Calculations on an O atom (bonded to 2 In and 1 Zn; to 2 In, 1 Ga and 1 Zn without the defect; 2.49 Å from the defect) at an O vacancy holding one H (charge +1; as H on metal; the missing O was bonded to 1 In and 2 Ga; nearest metals Ga at 1.8 Å, Ga at 2.0 Å, In at 2.5 Å, In at 3.2 Å and Zn at 3.2 Å) in a-InGaZnO4 obtained at a quenching rate of 270 K ps⁻¹ with r²SCAN (remark: not checked against measurements; a learned potential made the glass; includes a lasting rearrangement of the glass; without the cell's charged background, about 0.2 eV higher per unit of positive charge; with the core hole its sign may differ) yield an O 1s binding energy shift in the initial-state approximation, relative to the O mean in the pristine film of -0.15 eV and an initial-state chemical shift of the O 1s XPS binding energy from the same atom's defect-free value of -0.51 eV.